Simulation summary

Task: estimate the r2SCAN+rVV10 result for Sr-doped antipolar orthorhombic Pbca ZrO2 with 6.25% Sr on the cation sites and 3.12% charge-compensating O vacancies on the O sites (epitaxially strained to the (111) plane of the polar phase at +2% biaxial strain, in its own lowest-energy orientation, single Zr30Sr2O62 SQS).
Answer: mean Bader charge of Sr 1.61 e, mean Bader charge of Zr 2.68 e and mean Bader charge of O -1.35 e